Calculated properties

crystal	system	theory	remark	result
gas-phase dissociative electron attachment e⁻ + SiEt(NMe2)2 → Si(NMe2)2 + C2H5⁻	-	ωB97M-V//ωB97X-D3(BJ)	not checked against measurements	thermodynamic threshold energy at 0 K 1.72 eV
rutile stannic oxide	Al substitutional on Sn, charge +1, spin 1, about C1 symmetry, nucleus: Sn with 6 O at 2.06 to 2.08 Å, 4.67 Å from the atom with the most spin	PBEsol on HSE06 geometries	not a gapped ground state in this method	atomic spin population (Voronoi partitioning) -0.001 electrons